With transition-state theory on r2SCAN+rVV10, we obtain for (cyclopentadienyl)tris(dimethylamido)hafnium adsorbed on a full inhibitor layer of bis(dimethylamino)dimethylsilane (bound by SiMe2(NMe2)2 → SiC6H17N2* + ½ H2; 1.9 per nm²), less one molecule per cell, on bare Ru(0001) (1.57 nm² cell) (remark: not checked against measurements; with estimated vibrations) an activation energy for molecular desorption from the Arrhenius equation at 250 °C of 1.90 eV, a log10 A (s⁻¹), molecular desorption, 250 °C of 23.9, a log10 k_des (k_des in s⁻¹) for desorption of the intact molecule at 150 °C of 1.2, a log10 k_des (k_des in s⁻¹) for desorption of the intact molecule at 250 °C of 5.5 and a log10 k_des (k_des in s⁻¹) for desorption of the intact molecule at 350 °C of 8.5.
Calculations on MoO2Br2 adsorbed on a full inhibitor layer of acetic acid (bound by AcOH + NH2* → C2H3O2* + NH3; 4.3 per nm²) on amorphous Si3N4 film surface with NH2 and NH site densities of 4.3 and 4.3 nm⁻², respectively (in-plane cell area 1.16 nm²) with transition-state theory on r2SCAN+rVV10 (remark: not checked against measurements; one patch of a glass that a learned potential made; the slab has a lower form; with estimated vibrations) yield an activation energy for molecular desorption from the Arrhenius equation at 400 °C of 0.99 eV, a log10 A (s⁻¹), molecular desorption, 400 °C of 17.7, a log10 k_des (k_des in s⁻¹) for desorption of the intact molecule at 250 °C of 8.1, a log10 k_des (k_des in s⁻¹) for desorption of the intact molecule at 400 °C of 10.3 and a log10 k_des (k_des in s⁻¹) for desorption of the intact molecule at 550 °C of 11.6.
With transition-state theory on r2SCAN+rVV10, we obtain for HfI4 adsorbed on a full inhibitor layer of bis(dimethylamino)dimethylsilane (bound by SiMe2(NMe2)2 + H* → SiC4H12N* + C2H7N; 2.1 per nm²) on a-SiO2 (4.1 OH/nm²) (in-plane cell area 1.45 nm²) (remark: not checked against measurements; one patch of a glass that a learned potential made; the slab has a lower form; with estimated vibrations) an activation energy for molecular desorption from the Arrhenius equation at 250 °C of 0.66 eV, a log10 A (s⁻¹), molecular desorption, 250 °C of 18.5, a log10 k_des (k_des in s⁻¹) for desorption of the intact molecule at 150 °C of 10.6 and a log10 k_des (k_des in s⁻¹) for desorption of the intact molecule at 250 °C of 12.2.
Calculations on MoO2Cl2 adsorbed on a full inhibitor layer of trimethoxy(propyl)silane (bound by Si(nPr)(OMe)3 → SiC5H13O2* + CH2O* + ½ H2; 2.0 per nm²), less one molecule per cell, on bare Mo(110) (1.54 nm² cell) with transition-state theory on r2SCAN+rVV10 (remark: not checked against measurements; with estimated vibrations) yield an activation energy for molecular desorption from the Arrhenius equation at 400 °C of 5.29 eV, a log10 A (s⁻¹), molecular desorption, 400 °C of 18.2, a log10 k_des (k_des in s⁻¹) for desorption of the intact molecule at 250 °C of -32.9, a log10 k_des (k_des in s⁻¹) for desorption of the intact molecule at 400 °C of -21.5 and a log10 k_des (k_des in s⁻¹) for desorption of the intact molecule at 550 °C of -14.3.
With transition-state theory on optB88-vdW//r2SCAN+rVV10, we obtain for tetrakis(ethylmethylamido)hafnium adsorbed on a full inhibitor layer of aniline (bound by aniline → C6H6N* + ½ H2; 2.0 per nm²) on bare W(110) surface (in-plane cell area 1.48 nm²) (remark: not checked against measurements; with estimated vibrations) an activation energy for molecular desorption from the Arrhenius equation at 250 °C of 1.18 eV, a log10 k_des (k_des in s⁻¹) for desorption of the intact molecule at 150 °C of 6.4, a log10 k_des (k_des in s⁻¹) for desorption of the intact molecule at 250 °C of 9.1 and a log10 k_des (k_des in s⁻¹) for desorption of the intact molecule at 350 °C of 10.9.
With transition-state theory on rev-vdW-DF2//r2SCAN+rVV10, we obtain for dimethylbis(methylcyclopentadienyl)hafnium adsorbed on a-Al2O3 (7.2 OH/nm²) (in-plane cell area 2.22 nm²) (remark: not checked against measurements; includes a surface proton's move; one patch of a glass that a learned potential made; the slab has a lower form) an activation energy for molecular desorption from the Arrhenius equation at 250 °C of 0.81 eV, a log10 k_des (k_des in s⁻¹) for desorption of the intact molecule at 150 °C of 8.3, a log10 k_des (k_des in s⁻¹) for desorption of the intact molecule at 250 °C of 10.2, a log10 k_des (k_des in s⁻¹) for desorption of the intact molecule at 350 °C of 11.4 and a log10 k_des (k_des in s⁻¹) for desorption of the intact molecule at 450 °C of 12.3.